First-principles data

We ran DFT (r2SCAN) on Sr8Ni (Fm-3m) and found that its elastic constant (C11) is 17.5 GPa, its elastic constant (C12) is 10.7 GPa and its elastic constant (C44) is 11.4 GPa.
We ran DFT (r2SCAN) on Sr2Ag12Zn5 (R-3m) and found that its elastic constant (C11) is 103 GPa, its elastic constant (C12) is 69.2 GPa, its elastic constant (C13) is 58.8 GPa, its elastic constant (C33) is 129 GPa, its elastic constant (C44) is 24.3 GPa and its elastic constant (C14) is -1.2 GPa.